- moissanite-6H (SiC), relaxed from P63mc polymorph 2: r2SCAN meta-GGA (remark: doubtful: it includes the strain energy of another functional's geometry) energy relative to the zinc blende structure -0.17 meV/atom
- wurtzite HgS (P63mc): Stillinger-Weber (force field) energy relative to the zinc blende structure 0.00 meV/atom
- wurtzite ZnSe (P6<sub>3</sub>mc, #186): rSCAN energy relative to the zinc blende structure 4.62 meV/atom
- CdS (P6<sub>3</sub>/mmc, #194): DFT-LDA (remark: doubtful: it includes the strain energy of another functional's geometry) energy relative to the zinc blende structure 121.3 meV/atom
- rock-salt CdSe: PET-MAD-S 1.6 (machine-learned potential) energy relative to the zinc blende structure 103.9 meV/atom
- BP (P-6m2, #187): TPSS (remark: doubtful: it includes the strain energy of another functional's geometry) energy relative to the zinc blende structure 1337 meV/atom
- BN (Fmm2): rev-vdW-DF2 energy relative to the zinc blende structure 4.80 meV/atom
- rock-salt ZnS (Fm-3m, #225): DFT (PBE) energy relative to the zinc blende structure 316.4 meV/atom
- rock-salt InSb (Fm-3m): PET-OMAD-S (machine-learned potential) energy relative to the zinc blende structure 81.43 meV/atom
- CdTe (P6<sub>3</sub>/mmc, #194): DFT-LDA (remark: doubtful: it includes the strain energy of another functional's geometry) energy relative to the zinc blende structure 142.5 meV/atom